Simulation summary

Formula; Symmetry; Functional; Elastic shear modulus [GPa]; Young's modulus E [GPa]
Ra2Hf6N9; P-1; r2SCAN; 61; 159
Na1 Nb4 S4 Ta14; P4/mmm; r2SCAN; 27; 75
Ir2 Ni5 Zn1; P4/mmm; r2SCAN; 94; 247
beta-Sr₂SiO₄; -; r2SCAN; 50; 127